## AgIn2Sn2 (No. 139), +1% axial strain in the [110] direction
PBE+D3(BJ) results
density of states within about 0.2 eV of the Fermi level: 0.417 states/eV per atom

## YTiCoNi (No. 26), cell parameters taken from YScCoNi
PBE results
density of states within about 0.2 eV of the Fermi level: 1.090 states/eV per atom